First-principles data

| Crystal | Space group | Case | Functional | Result | lab value |
|---|---|---|---|---|---|
| zircon-type LuVO4 | I41/amd | neutral V vacancy, 36-atom cell | DFT (PBE) | net spin magnetisation per cell 5 μ_B; largest on-site spin moment 1.006 μ_B | - |
| GaAl4P3As2 (100) | Imm2 | film 5.9 angstroms in thickness | HSE06@PBE | computed lowest direct bandgap 1.247 eV | - |
| AlSb | F-43m | (110) surface, 8.7 Å film | DFT (PBEsol) | electron affinity χ 4.24 eV | electron affinity = 3.65 eV (single crystal, (110) face, photoelectric threshold minus gap) |
| ZrMoSe4 | P-6m2 | neutral O interstitial, 24-atom cell | r2SCAN meta-GGA | DOS near EF (about ±0.4 eV) 0.102 states/eV per atom | - |